Simulation summary

Crystal	Space group	System	Theory	Remark	E_surf [J/m^2]	lab value
orthorhombic ordered Cd₀.₅Zn₀.₅F₂ (100) surface	Cmmm	d_slab = 13.9 Å	DFT (PBEsol)	-	0.52	-
cubic CuLiPd₂ (110) surface	Fm3̄m	d_slab = 8.5 Å	DFT (PBEsol)	doubtful: it includes the strain energy of another functional's geometry	1.43	-
body-centered cubic Nb (311) surface	-	d_slab = 5.0 Å	DFT (PBEsol)	-	2.72	Nb (Im-3m): mean surface energy = 2.21 J/m² (at melting point, in vacuum, zero creep)
L10 AgAu (101) surface	P4/mmm	d_slab = 9.6 Å	EAM (force field)	-	0.95	-
monoclinic As₃Ga₃InSb (010) surface	Cm	d_slab = 8.3 Å	DFT (PBEsol)	-	0.54	-
tetragonal C₃Hf₂Ti (001) surface	I4/mmm	d_slab = 13.5 Å	rev-vdW-DF2	doubtful: it includes the strain energy of another functional's geometry	1.97	-
orthorhombic ordered W₀.₅Mo₀.₅Ge₂ (110) surface	Cmme	d_slab = 6.1 Å	DFT (PBEsol)	-	1.93	-
anticotunnite Na₂S (010) surface	-	d_slab = 6.5 Å	DFT (PBE)	-	0.42	-
orthorhombic BiIS (010) surface	Pnma	d_slab = 8.3 Å	DFT (r2SCAN)	doubtful: it includes the strain energy of another functional's geometry	0.24	-
bcc Fe (001) surface	-	d_slab = 4.2 Å	MEAM (force field)	-	2.53	Fe (Im-3m): mean surface energy = 2.1 J/m² (generally measured just below the melting point)
trigonal Al₂CaSi₂ (112̄0) surface	P3̄m1	d_slab = 6.2 Å	DFT (LDA)	doubtful: it includes the strain energy of another functional's geometry	1.12	-
orthorhombic GeN₂Zn (100) surface	Pna2₁	d_slab = 8.2 Å	DFT (LDA)	doubtful: it includes the strain energy of another functional's geometry	2.05	-
ThCr2Si2-type As₂BaPd₂ (100) surface	I4/mmm	d_slab = 9.0 Å	DFT (PBE)	-	0.62	-
hexagonal HINi (112̄0) surface	P6₃/mmc	d_slab = 8.8 Å	DFT (PBE)	-	0.23	-
monoclinic BaSb₂ (010) surface	C2/m	d_slab = 12.9 Å	DFT (PBE)	-	0.33	-
alumotantite (AlO₄Ta)	-	(010) surface, d_slab = 16.9 Å	DFT (r2SCAN)	-	1.46	-
RbAu4In2	I4/mcm	(101) surface, 15.1 Å film	PET-OMat-S (machine-learned potential)	-	0.40	-
rhombohedral ordered K₀.₅Na₀.₅I (112̄0) surface	R3̄m	d_slab = 9.4 Å	DFT (PBEsol)	-	0.19	-
rhombohedral AsGaInSb (112̄0) surface	R3m	d_slab = 8.8 Å	revPBE	doubtful: it includes the strain energy of another functional's geometry	0.22	-
γ''-Ni3Nb	I4/mmm	(100) surface, 5.5 Å film	DFT (PBEsol)	doubtful: it includes the strain energy of another functional's geometry	2.87	-
antifluorite Mg₂Sn (110) surface	-	d_slab = 11.9 Å	DFT (LDA)	doubtful: it includes the strain energy of another functional's geometry	0.73	-
wurtzite GaN (101̄0) surface	P6₃mc	d_slab = 5.6 Å	SevenNet-0 (machine-learned potential)	-	1.36	-
monoclinic PdSi₂Ti (010) surface	P2₁/m	d_slab = 3.5 Å	WC	-	1.63	-
orthorhombic Hg₂S₄SeZn₃ (010) surface	Imm2	d_slab = 7.9 Å	DFT (PBEsol)	-	0.35	-